Computed values

Within r2SCAN+rVV10, Bi3ScSe6 in P2_1/m is found to have a mean Bader charge (Bi) of 1.12 e, a mean Bader charge (Sc) of 1.80 e and a mean Bader charge (Se) of -0.86 e.
Within DFT (r2SCAN), Au8Cu2Ge in Immm is found to have a mean Bader charge (Cu) of 0.40 e, a mean Bader charge (Au) of -0.17 e and a mean Bader charge (Ge) of 0.53 e.